First-principles data

| crystal | symmetry | system | functional | remark | result |
|---|---|---|---|---|---|
| RuPdGaAl | F-43m | Sn substituting for Ga, 1 in 8 | DFT-HSE06 | doubtful: it includes the strain energy of another functional's geometry | substitution energy E_sub 1.44 eV |
| YNbN2 | P63/mmc | - | DFT-r2SCAN | - | a-axis length 3.188 Å; lattice parameter c 11.06 Å |
| IrCo(100) surface | Pnma | 9.1 Å thick layer | DFT-r2SCAN | - | magnetization M 1.24 μ_B/atom |
| Ag₅Al₃(100) surface | C2/m | 9.2 Å thick layer | DFT-r2SCAN | - | workfunction 4.26 eV |
| Mg₃Y₃Pt₂Al | P6̄2m | - | rVV10 | - | density of states within about 0.2 eV of the Fermi energy 0.724 states/eV per atom |
| Hf4AuZnN2 | P-6m2 | (11-20) surface, 6.4 Å film | r2SCAN+SOC | doubtful: it includes the strain energy of another functional's geometry | surface energy γ 1.93 J m-2 |
| InGaWO₆(100) surface | P4̄2₁m | 9.4 Å thick layer | vdW-DF-cx | - | VBM depth below vacuum 7.51 eV |
| In6P5As | Pmm2 | Zn substituting for In (site 4 of 4), 1 in 12 | DFT-HSE06 | doubtful: it includes the strain energy of another functional's geometry | substitution energy E_sub 0.97 eV |
| Y₄AgZn | P4/mmm | - | DFT-HSE06 | - | density of states within about 0.2 eV of the Fermi energy 0.809 states/eV per atom |
| ScRhZn4 | F-43m | W substituting for Sc, 1 in 4 | DFT-r2SCAN | - | a-axis length 6.984 Å; mean distance between the dopant and its 16 nearest neighbours 2.893 Å; change in average atomic volume -0.978 % |
| CaIn₂(112̄0) surface | P6₃/mmc | 4.9 Å thick layer | DFT-r2SCAN | - | workfunction 3.61 eV |
| Y₃Pt₂Ni(101) surface | P4/mmm | 13.0 Å thick layer | r2SCAN+rVV10 | - | density of states within about 0.2 eV of the Fermi energy 0.666 states/eV per atom |